Calculated properties

* Li2SrNb2O7 (I4/mmm), +1% uniaxial strain along [001]: LDA mh* (harmonic average over directions) 1.691 m0
* LiCAF (LiCAF), biaxially strained by +0.75% in the (0001) plane: LDA (remark: doubtful) mh* (harmonic average over directions) 7.180 m0
* yttrium tantalate (P-4m2): r2SCAN mh* (harmonic average over directions) 1.386 m0
* ScCuNF (P3m1): WC (remark: doubtful) mh* (harmonic average over directions) 5.493 m0
* InYSc2N4 (Pmm2): PBEsol mh* (harmonic average over directions) 0.364 m0, G_VRH 124.4 GPa, Young's modulus (Voigt–Reuss–Hill average) 306.0 GPa, Poisson's ratio νH in the Hill approximation 0.230, longitudinal wave velocity of the polycrystalline aggregate 7.769 km s⁻¹
* Ge2O3H2 (R-3), +2.25% shear, axes [11-20] and [1-100]: r2SCAN+D3(BJ) mh* (harmonic average over directions) 2.470 m0, strain energy per atom 0.183 meV atom⁻¹, shear stress component 0.217 GPa
* SnMgSeTe (P3m1): PW91 mh* (harmonic average over directions) 0.217 m0
* MoZrLi2O6 (R3), +1.5% shear, axes [11-20] and [0001]: PBE mh* (harmonic average over directions) 2.179 m0, strain energy per atom 0.386 meV atom⁻¹, shear stress component 0.750 GPa
* GeSi2 (I-4m2), uniaxially strained by -1% along [001]: GLLB-SC mh* (harmonic average over directions) 0.196 m0
* GeBi3SbTe7 (P3m1): rVV10 mh* (harmonic average over directions) 0.089 m0
* SbTiNbO6 (P-1), biaxially strained by +1% in the (001) plane: r2SCAN mh* (harmonic average over directions) 1.062 m0, strain energy per atom 1.446 meV atom⁻¹, average in-plane normal stress (+ tensile, − compressive) 2.167 GPa
* ordered Hf0.25Ti0.75Se2 (P-43m): r2SCAN (remark: doubtful) mh* (harmonic average over directions) 0.332 m0
* Ti2LuCsO6 (Amm2), at p = 6 GPa: AM05 mh* (harmonic average over directions) 1.374 m0
* AgSbSSe (R3m): LAK mh* (harmonic average over directions) 0.181 m0
* Ga2CaGeO6 (R-3), at p = 3 GPa: PBEsol (remark: doubtful) mh* (harmonic average over directions) 1.629 m0
* BaPbZr2O6 (P4/mmm), -0.5% biaxial strain in the (001) plane: PBE (remark: doubtful) mh* (harmonic average over directions) 1.604 m0
* Sr2TiSnO6 (P4/mmm): PBEsol (remark: doubtful) mh* (harmonic average over directions) 1.099 m0
* Y2ScInN4 (P4mm): PBE mh* (harmonic average over directions) 0.379 m0
* SnGeO2 (P4/nmm), +0.8% biaxial strain in the (001) plane: LDA (VWN) (remark: doubtful) mh* (harmonic average over directions) 1.052 m0
* ordered Hf0.5Zr0.5O2 (P-4m2), at p = 4 GPa: rev-vdW-DF2 (remark: doubtful) mh* (harmonic average over directions) 1.626 m0
* CdSnO3 (R32), +3% biaxial strain in the (0001) plane, other dimensions held: r2SCAN (remark: doubtful) mh* (harmonic average over directions) 1.533 m0
* beta-quartz silica, (10-10) biaxial strain, ε∥ = +1.5%, ε⊥ = 0: PBE (remark: doubtful) mh* (harmonic average over directions) 2.680 m0
* AlGa5N6 (Cm): PBE mh* (harmonic average over directions) 0.453 m0
* α-Sr3P2O8 (R-3m), +1.6% biaxial strain in the (0001) plane: LDA mh* (harmonic average over directions) 1.897 m0, strain energy per atom 3.410 meV atom⁻¹, average in-plane normal stress (+ tensile, − compressive) 3.044 GPa
* Sc3Ga2AlN6 (Cm), -0.8% biaxial strain in the (100) plane: PBE mh* (harmonic average over directions) 0.856 m0, strain energy per atom 1.581 meV atom⁻¹, average in-plane normal stress (+ tensile, − compressive) -2.461 GPa
* CdSc2S4 (Fd-3m): PBEsol mh* (harmonic average over directions) 0.411 m0
* HfGeO4 (I41/a), +3% biaxial strain in the (001) plane, other dimensions held: PBEsol (remark: doubtful) mh* (harmonic average over directions) 0.858 m0, strain energy per atom 31.68 meV atom⁻¹
* Al2BiLaO6 (R3): PBEsol mh* (harmonic average over directions) 2.442 m0
* Mg3Zn5O8 (P3m1), +1% uniaxial strain along [1-100]: PBE mh* (harmonic average over directions) 0.854 m0, strain energy per atom 0.499 meV atom⁻¹, σ (uniaxial, tension positive) 1.284 GPa
* TiSi2N4 (R3m): GFN1-xTB (tight binding) mh* (harmonic average over directions) 1.140 m0
* pre-perovskite PbTiO3 (I4/m), +2% uniaxial strain along [110]: optB88-vdW (remark: doubtful) mh* (harmonic average over directions) 1.406 m0
* H4CoO2BrCl (Cm): PBE+U (remark: doubtful) mh* (harmonic average over directions) 1.255 m0